Computed values

Formula & Space group & System & Functional & Result \\
\hline
phenacite-type zinc orthogermanate & - & (11$\bar{2}$0) surface plane & r2SCAN & surface energy γ 1.04 J/m² \\
Y$_2$HfO$_5$ & Cmcm, No. 63 & - & r2SCAN & shear modulus μ 51 GPa; Young's modulus E 139 GPa \\
Ta$_3$Al$_2$N & P4$_1$32, No. 213 & - & r²SCAN+rVV10 & formation energy -0.74 eV/atom \\
Y$_4$CuTe$_3$ & R$\bar{3}$m, No. 166 & - & r²SCAN+rVV10 & calculated electronic band gap 0.00 eV \\
CsNaTiO$_3$ & Cmcm, No. 63 & - & derived from the study of a defect (r²SCAN, against HSE06's band edges), and from the study of self-trapping (r²SCAN, with the carrier's self-interaction removed) & reaction energy for replacement of a hole by a proton -0.99 eV \\
Zn$_3$TeSe$_2$ & Cc, No. 9 & - & QSGW with the vertex & vertex-corrected QSGW band gap 2.77 eV; minimum vertical gap E$_g$,dir at the vertex-corrected QSGW level 2.77 eV \\
Rh$_2$BiSb & P$\bar{6}$m2, No. 187 & (11$\bar{2}$0) surface plane & r²SCAN+rVV10 & work function Φ 4.72 eV \\
Mn2Ga3 & P4/mmm & - & r2SCAN & mass per unit volume 7.01 g/cc; cohesive energy 3.18 eV/atom; Fermi-level density of states 0.439 per eV per atom \\
AgPbBiTe3 & P3m1 & - & r²SCAN+rVV10 & bulk modulus B 48 GPa \\
AgCuMgSnTe4 & I-4 & - & r²SCAN+rVV10 & formation energy -0.35 eV/atom \\
TaFe$_2$B$_2$ & Pmc2$_1$, No. 26 & (001) surface plane & r2SCAN & surface energy γ 2.96 J/m² \\
Ti$_2$GaN MAX phase & - & - & HSE06 & calculated electronic band gap 0.00 eV \\